DFT results

Rh(C2H4)2Cp adsorbed on Rh(211) precovered with 15.7 H per nm², lateral cell area: 1.78 nm² | optB88-vdW//rev-vdW-DF2 (remark: the same calculation in rev-vdW-DF2 missed its lab check on clean surfaces) | formation energy (against Rh(C2H4)2Cp(g)) -0.94 eV